Computed values

Formula  Symmetry  Case  Functional  Result
LaAu2In2  I4/mmm, tetragonal  -  MACE-MPA-0 (machine-learned potential)  bulk modulus 75 GPa
InAl2N2As  Cm, monoclinic  sulfur substituting for nitrogen (site 1 of 4), substitution level 1/12  HSE06  substitution energy -0.2 eV
IrSbTe(001) surface  P2_13, cubic  12.8-Å-thick slab  PET-MAD-S 1.6 (machine-learned potential)  surface energy 1.1 J/m2
LaAuAs  P6_3/mmc, hexagonal  tin substituting for arsenic, substitution level 1/8  PBEsol  density of states within about 0.4 eV of the Fermi level 0.667 states/eV per atom